Simulation summary

cubic Laves phase CaNi2, (100) slab, terminated by half a plane of Ni, with Ca beneath
functional: r2SCAN meta-GGA
E_surf: 1.26 J/m²

zinc-blende gallium monoarsenide (space group F-43m), oxygen atom occupying an arsenic lattice site next to an oxygen atom occupying an arsenic lattice site
functional: HSE06 hybrid DFT
remark: the host may rearrange around O_As–O_As(0); the host may rearrange around O_As(-1)
pair binding energy for (O_{As}–O_{As})^× formed from O_{As}′ + O_{As}^• (positive means attraction): 1.49 eV

Ce4Tm11S22 (space group C2/m), (100) surface, ending in S over Tm and, on the other side, ending in S over Tm and S
functional: r2SCAN meta-GGA
average surface formation energy: 0.97 J/m²
average of the principal surface stresses (mean of both faces, tension positive): 0.1 N/m

Sc9Al3N2 (space group P-3m1), (10-10) slab, terminated by 2 Sc, with ScAlN, 2 Sc and ScAlN beneath
functional: r2SCAN meta-GGA
E_vac − EF: 3.35 eV